Calculations on C on Si's site next to Pt on Si's site in diamond cubic Si (space group Fd-3m) (charge -1, spin 1/2, about Cs symmetry, nucleus: Pt with 1 C at 2.19 Å and 3 Si at 2.34 to 2.40 Å, part of the defect and with the most spin) with r²SCAN on HSE06 geometries (remark: transition-metal guests' couplings missed their lab check; much of the isotropic part may be the PAW potential's error; the orbital term is left out, and may be large; in a test radical the isotropic part was over 25% off the all-electron value) yield an isotropic ¹⁹⁵Pt hyperfine coupling constant A_iso of -316 MHz.
With PBE0-D3(BJ)//ωB97X-D3(BJ), we obtain for gaseous SiFCl2 (name: dichlorofluorosilyl radical) (remark: this method's mean absolute error is over its lab check's limit) an adiabatic electron affinity of 2.68 eV.
With DFT (r2SCAN), we obtain for an O vacancy close to the interface of polar 4H-SiC surfaces with nitrided SiO2 (nitrided SiO2/4H-SiC(000-1) interface 2 (C face), 2.3 Å into the a-SiO2, site coordinated by 2 Si) (remark: one site in one model; not converged with the cell's size; the same calculation in HSE06 missed its lab check) an ε(+2/0) − E_VBM, 4H-SiC of 0.59 eV.
With r²SCAN+rVV10, we obtain for clean monoclinic HfO2(001) substrate after SiH4 adsorption (undissociated, 0.95 molecules/nm²) (remark: the surface is metastable, as it has a lower form; at best metastable, as a reacted form is lower in r2SCAN+rVV10; a bond of the surface opens) a closest bonding distance of adsorbate Si to surface Hf of 2.93 Å, a closest bonding distance of adsorbate H to surface Hf of 2.05 Å, a closest bonding distance of adsorbate Si to surface O of 1.68 Å and a maximum change in Si–H bond length upon adsorption of 0.180 Å.
Calculations on the ledge along [1-10] on the (110)-oriented surface of WSi2 (C11b structure, unreconstructed, one layer high, from the vicinal (1 1 -1) surface with terraces 7.8 Å wide, lowest-energy edge termination in PBEsol at midway chemical potentials, whose least coordinated atom is Si with 5 neighbours, with 1 more Si atom per period than the crystal and its terraces would have) with r²SCAN+rVV10 on rescaled PBEsol geometries (remark: this method missed its lab check; not converged with the slab's thickness or the k-mesh; the unreconstructed terrace may be unstable against steps) yield a step-edge formation energy per repeat (Δμ at the centre of the window between the elemental limits) of -28 meV, a step line energy at the midpoint of the chemical potential range bounded by the pure elements of -6.2 meV/Å, a step formation energy per period in the W-rich limit (μ_W of pure W) of 219 meV and a step formation energy per period in the Si-rich limit (μ_Si of pure Si) of -275 meV.
Calculations on Mo(CO)6 adsorbed on a full inhibitor layer of bis(dimethylamino)dimethylsilane (bound by SiMe2(NMe2)2 → SiC6H17N2* + ½ H2; 2.0 per nm²), less one molecule per cell, on clean Mo(110) (cell footprint 1.54 nm², gas pressure set to 10 Pa) with transition-state theory on optB88-vdW//r²SCAN+rVV10 (remark: not checked against measurements; with estimated vibrations) yield a log10 of the equilibrium site occupancy (fraction of sites) by the intact molecule at 250 °C, neglecting reactions of -8.2.
With scalar-relativistic Hartree-Fock, we obtain for a free pair of neutral neon and chromium atoms (lowest-lying state found, measured from the free-atom dissociation limit) (remark: not checked against measurements) an interaction energy at a separation of 1.5 Å of 5.714 eV, an interaction energy at a separation of 1.6 Å of 3.994 eV, an interaction energy at a separation of 1.8 Å of 1.894 eV, an interaction energy at a separation of 2 Å of 0.990 eV, an interaction energy at a separation of 2.2 Å of 0.573 eV and an interaction energy at a separation of 2.4 Å of 0.357 eV.
Calculations on the reaction La(OiPr)* + Cl* + iPrOH(g) → La(OiPr)2* + HCl(g) at a top La atom (originally bonded to 8 Cl) on LaCl3 surface with (10-10) orientation (A = 1.96 nm² per surface cell) with RPBE//r²SCAN+rVV10 (remark: not checked against measurements) yield a ΔE of ligand uptake of 1.32 eV.
Calculations on the reaction NH3(g) → NH2* + H* (dissociative adsorption; NH2 goes to the Al atom and H to the N atom) at two bonded surface atoms (bare Al and bare N) on AlN(10-10) surface without adsorbates (lateral cell area of 1.23 nm²) with RPBE//r²SCAN+rVV10 (remark: not checked against measurements) yield a precursor-state adsorption energy before reaction (negative = bound) of -1.37 eV and an E_rxn (product vs. separated reactants) of -1.94 eV.
Calculations on vacancy-mediated migration of W in Ti2CN (space group #141) (ordered alloy, substitutional on the Ti site, paired with a Ti vacancy) with PBEsol on r²SCAN geometries (remark: the same calculation in r2SCAN missed its lab check; diffusion in real samples may be far faster) yield an equilibrium-vacancy diffusion activation energy with μ_Ti set to bulk Ti of 10.54 eV.
With DFT-PBEsol, we obtain for rutile-phase TiO2 containing 1 Lu and 1 Ta in place of Ti atoms per 8 formula units (stress-free Cm structure, most stable atomic arrangement found) (remark: not checked against measurements; its symmetry isn't settled) a lowest optical phonon frequency at q = 0 (24-atom cell, no non-analytic correction) of 13 cm-1 and a maximum optical phonon frequency at Γ (24-atom cell, LO–TO splitting neglected) of 831 cm-1.
Calculations on the surface reaction TiNF2_ads → TiNF_ads + F_ads on TiN(100), N/Ti termination with harmonic transition-state theory on RPBE//rev-vdW-DF2 yield a base-10 logarithm of the forward reaction rate constant in s⁻¹ at 200 °C of -8.4, a base-10 logarithm of the forward reaction rate constant in s⁻¹ at 300 °C of -4.7, a base-10 logarithm of the forward reaction rate constant in s⁻¹ at 400 °C of -2.0 and a lg(k_rev/s⁻¹) at 300 °C, site-normalised, unit coverages of 3.9.
With DFT (r2SCAN), we obtain for Al at the coincidence interface of Rh(111) with β-Si3N4(0001) (substituting on the most compressed Rh site, one solute atom per 1.56 nm², matched at 25:3 surface cells, rotated by 30°, Si3N4 strained by 2% and 2%) (remark: not checked against measurements; an idealized interface, with no sites tried inside the Si3N4) a segregation energy ΔE_seg from a bulk Rh substitutional site (negative if bound) of 0.02 eV.
Calculations on a defect pair of H in an interstitial position and a P substitutional on Si in 4H-SiC (Si_h site, net magnetic moment 1 μB at q = +1 and 0 μB at q = 0, not the lowest-energy form but a metastable one at q = +1) with HISS (remark: one charge is never the lowest (negative U)) yield a configuration-coordinate difference ΔQ between the q = +1 and q = 0 equilibrium geometries of 1.40 amu^½ Å and a maximum displacement of any atom between the q = +1 and q = 0 geometries of 0.31 Å.
Calculations on the gas-phase dissociative electron attachment e⁻ + AlF3(PMe3) → AlF2(PMe3) + F⁻ with r²SCAN-D4//ωB97X-D3(BJ) (remark: not checked against measurements) yield a minimum energy thermochemically required for the reaction at 0 K of 3.65 eV.
With DFT (r2SCAN), we obtain for a pair of substitutional tungsten (replacing copper) and interstitial oxygen atoms in Cu (space group #225) (108-site cell, d_pair = 3.11 Å, 3 host neighbors in common, CN(O–Cu) = 6) a closest O-Cu contact of 1.97 Å.
With DFT (r2SCAN), we obtain for an O atom (bonded to 3 Ga; 3.15 Å from the defect) at interstitial H (charge +1; as a hydroxyl; nearest metals Zn at 2.3 Å, Zn at 2.4 Å, Ga at 2.5 Å, Ga at 2.8 Å and In at 3.2 Å) in amorphous InGaZnO4 (cooled at 270 K/ps) (remark: such values missed their lab check; a learned potential made the glass) a nuclear quadrupole coupling constant C_Q of ¹⁷O of 6.10 MHz and an asymmetry ηQ of the quadrupole coupling tensor of 0.18.
With RPBE, we obtain for H in an interstitial position in RuSi (space group #221) (remark: not checked against measurements) a formation energy above that of the most favorable H site, at the Ru-rich extreme where the formation energy of a native defect falls to zero of 0.92 eV, a formation energy above that of the most favorable H site, at the Si-rich extreme where the formation energy of a native defect falls to zero of 0.87 eV and a defect formation energy relative to the lowest-energy H site, with chemical potentials halfway between their extremes of 0.30 eV.
Calculations on bis(cyclopentadienyl)dimethylhafnium adsorbed on amorphous Ta2O5 surface with an OH density of 4.7 nm⁻² (cell footprint 1.27 nm², gas pressure set to 10 Pa) with transition-state theory on optB88-vdW//r²SCAN+rVV10 (remark: not checked against measurements; one patch of a glass that a learned potential made; the slab has a lower form) yield a log10 of the equilibrium site occupancy (fraction of sites) by the intact molecule at 250 °C, neglecting reactions of -1.6.
With hybrid DFT (HSE06), we obtain for the Σ33 (225)[1-10] symmetric tilt grain boundary in rock-salt MgO (remark: from thin grains and few k-points, so it can be tenths of an eV off; the two grains' band edges are offset, which narrows the gap) a calculated electronic band gap of 4.41 eV, a highest occupied eigenvalue relative to the bulk VBM of 0.49 eV and a lowest unoccupied level relative to the bulk CBM of -1.60 eV.
With r²SCAN-D4/SMD//B3LYP-D4 with no outer waters, we obtain for the formation of [MoO2(C6H5O7)(OH)]²⁻ from [MoO4]²⁻ and C6H8O7 in aqueous solution with release of H2O (ligand, in any protonation state: citrate) (remark: not checked against measurements, and ωB97M-V/SMD's mean absolute error on binding constants is 8.1 log units) a log10(Keq) at T = 25 °C of 15.5.
Calculations on an H atom (of a hydroxyl; nearest O at 1.039 and 1.45 Å; its O has Ga at 1.84 Å (which has 4 O), Zn at 1.93 Å (4 O)) at interstitial H (charge -1; as a hydroxyl; nearest metals Ga at 2.2 Å, Zn at 2.2 Å, Ga at 2.5 Å, Zn at 2.6 Å and In at 3.1 Å) in In-Ga-Zn oxide (amorphous, 4:2:3 metal atomic ratio) with HSE06 on r²SCAN geometries (remark: such values missed their lab check, which had only other elements; a learned potential made the glass; metals trap two of the electrons, and in HSE06 such forms are almost never as stable as charge +1; includes a lasting rearrangement of the glass) yield a C_Q (e²qQ/h) of ²H of 0.117 MHz and an asymmetry ηQ of the quadrupole coupling tensor of 0.20.
With rev-vdW-DF2, we obtain for the reaction CH* → C* + H* on Si-terminated ZrSi2(021) (axes c < a < b) a stretched C-H bond length in the TS geometry (bond breaking) of 1.68 Å, a ν‡ (magnitude of the imaginary frequency, fixed slab) of 1157 cm-1, a net atomic Bader charges summed over the adsorbate in the transition state of -2.36 e and a ΔE_ZPE‡ for the forward reaction of -0.13 eV.
With ωB97M-V/SMD//B3LYP-D4 with 12 explicit outer waters, we obtain for aqueous [Al(C10H12N2O8)]⁻ (octahedral, singlet, ligand bound by 2 amine N and 4 carboxyl O; ligand, in any protonation state: ethylenediaminetetraacetate) a sum of IAO charges on the outer-shell water molecules of -0.44 e.
With r²SCAN molecular dynamics, we obtain for one impact of a neutral 8 eV He atom on clean W(100) (perpendicular impact on a slab at 0 K, lateral offsets of 0.70 Å from an uppermost W and 1.57 Å from W lying 1.5 Å below the top, depth positive below the highest host atom) (remark: one trajectory, not a mean) a distance of the incident particle from the nearest target atom 0.7 fs into the simulation of 3.49 Å, a distance of the incident particle from the nearest target atom 4 fs into the simulation of 2.86 Å, a distance of the incident particle from the nearest target atom 7.3 fs into the simulation of 2.24 Å, a distance of the incident particle from the nearest target atom 10.7 fs into the simulation of 1.63 Å, a distance of the incident particle from the nearest target atom 13.8 fs into the simulation of 1.29 Å and a distance of the incident particle from the nearest target atom 15.9 fs into the simulation of 1.40 Å.
With B3LYP-D4/C-PCM with 12 explicit outer waters, we obtain for the water-solvated [MoF3(H2O)3] complex (octahedrally coordinated, quartet spin state) a d_avg(Mo–F) of 2.047 Å, a Mo–water bond distance (avg.) of 2.161 Å, a number of hydrogen bonds donated to outer-sphere water molecules of 6 and a total number of HBs accepted from the outer solvating waters of 4.
With DFT-PBEsol, we obtain for (Zn, Zr)-codoped w-AlN with Zn on 8.33% and Zr on 8.33% of cation sites (film orientation (0001), +1% biaxial strain, single quasi-random Al40Zn4Zr4N48 supercell, mono-domain) (remark: not checked against measurements) an elastic stiffness C11 of 322 GPa, an elastic stiffness C12 of 128 GPa, an elastic stiffness C13 of 113 GPa, an elastic stiffness C33 of 270 GPa and an elastic stiffness C44 of 100 GPa.
With HSE06+rVV10 on r²SCAN+rVV10 geometries, we obtain for one Mo adatom on freestanding intact graphene with the in-plane lattice expanded by 2% biaxially (remark: the same calculation in r2SCAN+rVV10 missed its lab check) an E_bind at the most favourable binding site, free-atom reference, positive when bound of 0.33 eV and a transition-state energy for penetration relative to the free atom of 6.36 eV.
Calculations on the reaction GaCl3(NH3)(g) → GaCl3(g) + NH3(g) with ωB97M-V//ωB97X-D3(BJ) (remark: not checked against measurements) yield an energy required to break the bond at T = 0 K of 1.29 eV.
Calculations on an extra W atom in amorphous Ni60Nb40 (relaxed from the largest voids, mean over sites) with RPBE on r²SCAN geometries (remark: not checked against measurements; a learned potential made the glass) yield a solution energy with bulk tungsten as the reference state of 0.95 eV.
With LAK on r²SCAN geometries, we obtain for an O atom (bonded to 1 In, 2 Ga and 1 Zn at 1.88 to 2.28 Å) in In-Ga-Zn oxide (amorphous, 2:1:1 metal atomic ratio) (melt-quench model no. 3, without defects) (remark: such values missed their lab check; a learned potential made the glass) a nuclear quadrupole coupling constant C_Q of ¹⁷O of 2.63 MHz.
With rev-vdW-DF2, we obtain for SiH3N(C(CH3)(NCH3))(CH3)* on NiSi2(111) (Si-terminated) (remark: this method missed its lab check) an adsorbate binding energy (negative = attractive) of -1.09 eV and an energy of formation from CH4(g), NH3(g), SiH4(g) and H2(g) of 3.18 eV.